[r²SCAN+rVV10] hexagonal CdS(10-10)/CuInSe2(101) junction (remark: this method missed its lab check): valence band offset ΔEv (positive if lower in CuInSe2) = -1.53 eV, conduction band offset ΔEc (positive if lower in CuInSe2) = 0.05 eV; vs experimental value: the interface of CdS with CuInSe2: valence band offset 0.79 eV (in size, (001) face, CdS on decapped CuInSe2(001), photoemission); the interface of CdS with CuInSe2 (chalcopyrite): conduction band offset 0.7 eV (in size, single crystal, (011) face, 298 K, CdS deposited at room temperature, non-reactive interface, photoelectron spectroscopy)
[r²SCAN+rVV10 with HSE06 band edges] P-4m2 AlInP2(100) [zincblende (110)] on I-42d CdGeAs2(100): valence band offset ΔEv (positive if lower in CdGeAs2) = -0.57 eV, conduction band offset ΔEc (positive if lower in CdGeAs2) = 1.16 eV
[r²SCAN+rVV10 with HSE06 band edges] AgYTe2(100)/InP(110) junction: valence band offset ΔEv (positive if lower in InP) = 0.48 eV, conduction band offset ΔEc (positive if lower in InP) = 0.53 eV
[r²SCAN+rVV10 with HSE06 band edges] Zn3P2(100)/CaTiO3(001) junction: valence band offset ΔEv (positive if lower in CaTiO3) = 3.19 eV, conduction band offset ΔEc (positive if lower in CaTiO3) = 0.44 eV
[r²SCAN+rVV10 with HSE06 band edges] Cu2SnS3(010)/AlAs(100) junction: valence band offset ΔEv (positive if lower in AlAs) = 0.47 eV, conduction band offset ΔEc (positive if lower in AlAs) = -0.91 eV
[r²SCAN+rVV10 with HSE06 band edges] MgWO4(010)/InSe(0001) (P-6m2) junction: valence band offset ΔEv (positive if lower in InSe) = -2.68 eV, conduction band offset ΔEc (positive if lower in InSe) = 1.03 eV
[r²SCAN+rVV10 with HSE06 band edges] monoclinic Al2O3(100)/SnF4(001) junction: valence band offset ΔEv (positive if lower in SnF4) = 4.61 eV, conduction band offset ΔEc (positive if lower in SnF4) = 5.71 eV
[r²SCAN+rVV10 with HSE06 band edges] cubic CuI(100)/CdSnP2(100) junction, coincidence cell 3 (remark: not checked against measurements): valence band offset ΔEv (positive if lower in CdSnP2) = -0.39 eV, conduction band offset ΔEc (positive if lower in CdSnP2) = 0.97 eV